Task: estimate the r2SCAN result for Be interstitial in a-Ta40W35Si25 (relaxed from the largest voids, site-averaged) (remark: a learned potential made the glass).
Answer: magnetic moment on Be at the transition state for the lowest-energy-barrier hop 0 μ_B and shortest interatomic distance to Be at the saddle point of the minimum-barrier jump 2.19 angstrom

Task: estimate the r2SCAN result for Be interstitial in a-Ru50Ta50 (relaxed from the largest voids, site-averaged) (remark: a learned potential made the glass).
Answer: atomic magnetic moment of Be at a local energy minimum 0 μ_B and shortest Be–X distance (X = any atom), relaxed geometry 2.25 angstrom

Q: What does r2SCAN give for Be migration by the interstitial mechanism in HfB2 [P6/mmm]?
A: The Be magnetic moment in the lowest-energy configuration is 0 μ_B, the ΔV_rel (ground state) is 16.3 Å^3 and the shortest Be–B interatomic distance in the most stable configuration is 1.92 angstrom.